Simulation summary

* Ba2SrIrO6 (C2/m): HSE (remark: doubtful: two programs disagree under PBEsol) formation energy referenced to the C2/m phases of Ba₃IrO₆ and Sr₃IrO₆ -57.81 meV per atom